compound	space group	method	remark	formation energy referenced to the P4/mmm phases of CaNb$_{2}$Ru$_{3}$ and CaTa$_{2}$Ru$_{3}$ [meV atom⁻¹]
CaNbRu$_{3}$Ta	No. 139	DFT-LDA	doubtful: it includes the strain energy of another functional's geometry	0.228
Ca2Ta3NbRu6	I4mm	AM05	doubtful: it includes the strain energy of another functional's geometry	0.729